* rhombohedral AgSb3 (space group R-3m, no. 166), neutral missing Ag atom (v(Ag)), 52-site supercell: r²SCAN average DOS within approximately ±0.4 eV of the Fermi level 0.479 states/eV per atom
* tetragonal CuGa2PtY (space group P4/nmm, no. 129), Zr dopant on an Y site (Zr(Y)), sublattice concentration 1/6: PBEsol (remark: doubtful: it relaxed to a cell whose proportions differ from the given one's by over 8%) average DOS within approximately ±0.4 eV of the Fermi level 0.531 states/eV per atom
* trigonal C6Ta3TiV2 (space group P3m1, no. 156), neutral missing Ti atom (Va(Ti)), 48-site supercell: HSE06 average DOS within approximately ±0.4 eV of the Fermi level 0.248 states/eV per atom
* hexagonal ScSb (scandium antimonide) (space group P63/mmc, no. 194), neutral antisite Sc on the Sb sublattice (Sc(Sb)) (site 2 of 2), 32-site supercell: PBEsol average DOS within approximately ±0.4 eV of the Fermi level 0.479 states/eV per atom
* Cu2SnTe3 (space group Cm), Ir substituting for Sn, 1 in 5: r²SCAN average DOS within approximately ±0.4 eV of the Fermi level 0.272 states/eV per atom
* monoclinic CuInPd4 (space group C2/m, no. 12), Zn dopant on a Pd site (Zn(Pd)) (next to 2 Cu, 3 In and 7 Pd), sublattice concentration 1/24: BEEF-vdW average DOS within approximately ±0.4 eV of the Fermi level 0.442 states/eV per atom
* monoclinic AlC4Ta2Ti (space group P2/m, no. 10), neutral missing Ta atom (v(Ta)) (site 2 of 2), 32-site supercell: r2SCAN-L average DOS within approximately ±0.4 eV of the Fermi level 0.227 states/eV per atom
* rhombohedral GaMn3Se8V (space group R3m, no. 160), neutral missing Se atom (Va(Se)) (next to 3 Mn), 26-site supercell: PBEsol (remark: doubtful) average DOS within approximately ±0.4 eV of the Fermi level 0.461 states/eV per atom, spin polarization around the Fermi energy -16.07 %, net spin magnetisation per cell 14.62 μ_B, largest local spin magnetic moment μ_spin 3.106 μ_B